Task: estimate the PBE result for ordered Al₀.₂₅In₀.₂₅Ga₀.₅P [I-42m].
Answer: enthalpy of mixing ΔH_mix from the P-4m2 end members InGaP₂ and AlGaP₂ -1.075 meV atom⁻¹